Simulation summary

Task: estimate the PBEsol on HSE06 geometries result for a nitrogen–indium defect pair (N_{O}–In_{Zn}) in ZnO (charge +1, spin 1/2, about C1 symmetry, nucleus: Zn with 3 O at 1.95 to 1.99 Å and 1 N at 1.99 Å, 1.99 Å from the atom with the most spin) (remark: the isotropic part lacks core polarization).
Answer: isotropic hyperfine coupling constant of ⁶⁷Zn -9.09 MHz and axial hyperfine parameter b(⁶⁷Zn) (where A∥ = a + 2b) 4.00 MHz

Q: What does HSE give for a vacancy–zinc defect pair (Va_{Al}–Zn_{Al}) in alpha-Al2O3 (space group No. 167) (charge -1, spin 3/2, about C1 symmetry, nucleus: Zn with 6 O at 1.93 to 2.18 Å, part of the defect, 4.69 Å from the atom with the most spin) (remark: the ground state is unsure; the isotropic part lacks core polarization)?
A: The isotropic hyperfine coupling constant of ⁶⁷Zn is -9.80 MHz and the axial hyperfine parameter b(⁶⁷Zn) (where A∥ = a + 2b) is 1.90 MHz.

Q: What does r2SCAN on HSE06 geometries give for zinc incorporated on the magnesium sublattice (Zn_{Mg}) in MgO (charge +1, spin 1/2, about D2h symmetry, nucleus: Zn with 6 O at 2.02 to 2.13 Å, part of the defect, 2.02 Å from the atom with the most spin) (remark: the isotropic part lacks core polarization)?
A: The isotropic hyperfine coupling constant of ⁶⁷Zn is -53.9 MHz and the axial hyperfine parameter b(⁶⁷Zn) (where A∥ = a + 2b) is 14.9 MHz.

Q: What does PBEsol on HSE06 geometries give for a zinc–nitrogen defect pair (Zn_{Sn}–N_{O}) in tetragonal rutile SnO2 (charge +2, spin 1/2, about C1 symmetry, nucleus: Zn with 3 O at 1.86 to 1.91 Å and 1 N at 2.17 Å, part of the defect, 2.17 Å from the atom with the most spin) (remark: the isotropic part lacks core polarization)?
A: The isotropic hyperfine coupling constant of ⁶⁷Zn is 6.20 MHz and the axial hyperfine parameter b(⁶⁷Zn) (where A∥ = a + 2b) is 5.61 MHz.